Computed values

Task: estimate the r²SCAN result for I6 O18 Rb2 Zr1 (space group R-3).
Answer: mean phonon frequency (Rb) 78 cm-1, mean phonon frequency (Zr) 221 cm-1, mean phonon frequency (I) 192 cm-1 and mean phonon frequency (O) 402 cm-1

Task: estimate the HSE06 + spin-orbit coupling result for holes in ordered MgSnAs0.5P1.5 (space group C2).
Answer: Seebeck coefficient at 900 K (doping 1e+18 per cm³) 699 μV/K, Seebeck coefficient at 900 K (doping 1e+19 per cm³) 502 μV/K, Seebeck coefficient at 900 K (doping 1e+20 per cm³) 310 μV/K and Seebeck coefficient at 900 K (doping 1e+21 per cm³) 143 μV/K

Q: What does HSE06 + spin-orbit coupling give for holes in intermetallic Li3LaBi2 (space group P-3m1)?
A: The Seebeck coefficient at 900 K (doping 1e+18 per cm³) is -10 μV/K, the Seebeck coefficient at 900 K (doping 1e+19 per cm³) is -6 μV/K, the Seebeck coefficient at 900 K (doping 1e+20 per cm³) is 32 μV/K and the Seebeck coefficient at 900 K (doping 1e+21 per cm³) is 62 μV/K.

Task: estimate the r²SCAN result for Gd3 O12 Sb5 (space group I-43m).
Answer: mean phonon frequency (Gd) 131 cm-1, mean phonon frequency (Sb) 167 cm-1 and mean phonon frequency (O) 400 cm-1

Q: What does r²SCAN give for V2Fe3Ge2 (vanadium iron germanide) (space group R3m)?
A: The mean longitudinal polar phonon is 47 meV.

Task: estimate the r²SCAN result for Y3NbO7 (yttrium niobium oxide) (space group C222_1).
Answer: static dielectric constant 27.2

Task: estimate the r²SCAN result for Pr3RuO7 (praseodymium ruthenium oxide) (space group Amm2).
Answer: highest phonon frequency 719 cm-1

Q: What does r²SCAN give for Sr3MnN3 (strontium manganese nitride) (space group Cmcm) (at 300 K)?
A: The lattice thermal conductivity (a) is 3.6 W/(m K), the lattice thermal conductivity (b) is 4.1 W/(m K) and the lattice thermal conductivity (c) is 4.9 W/(m K).

Q: What does r2SCAN + spin-orbit coupling give for Cu2MgSnTe4 (copper magnesium tin telluride) (space group I-4) (remark: The undoped crystal's own electrons and holes change the coefficient by 10 μV/K or more up to 10¹⁹ per cm³ at 300 K, up to 10²⁰ at 600 K and up to 10²⁰ at 900 K, and the second set's often at heavier doping and lower temperature too. Those values, of which some even have their sign reversed, hang on the gap, and on giving electrons and holes the same relaxation time. r2SCAN usually makes a gap too narrow. HSE06 gives these bands a gap of 0.54 eV)?
A: The undoped Seebeck coefficient (300 K) is -83 μV/K, the undoped Seebeck coefficient (600 K) is -60 μV/K and the undoped Seebeck coefficient (900 K) is -41 μV/K.

Q: What does r²SCAN give for Mn3TiS6 (manganese titanium sulfide) (space group R3) (at 300 K) (remark: metallic, and in good metals electrons carry most of the heat; the lattice part leaves out scattering by electrons, so may be too high)?
A: The lattice thermal conductivity is 3.0 W/(m K), the isotopically pure lattice thermal conductivity is 3.0 W/(m K), the lattice thermal conductivity in 100 nm grains is 2.3 W/(m K), the lattice thermal diffusivity is 1.5 mm²/s, the isochoric heat capacity is 2.08 MJ/(m³ K) and the heat capacity weighted anharmonic linewidth percent of frequency is 2.9.

Task: estimate the r2SCAN and r2SCAN+rVV10 result for Ag2 As1 P1 Se4 (space group P1).
Answer: highest polar longitudinal frequency 380 cm-1

Q: What does r2SCAN+rVV10 give for Al1 O3 Sb1 (space group R-3) (at 600 K)?
A: The cubic forces at classical thermal displacements percent of harmonic is 20, the four phonon percent of heat carrying phonons scattering is 4 and the tunnelling percent of conductivity is 3.